First-principles data

Task: estimate the PET-OMAD-S (machine-learned potential) result for In5As2Sb3 in R3m.
Answer: bulk modulus K 45 GPa

Q: What does DFT (PBEsol) give for Rb4ZnSb2 in R-3m?
A: The bulk modulus K is 12 GPa.

Q: What does HSE06 hybrid DFT give for YZrBi in I4/mmm, no. 139?
A: The bulk modulus K is 79 GPa.

Q: What does PET-OMat-S (machine-learned potential) give for LiMgHgAs in F-43m?
A: The bulk modulus K is 48 GPa.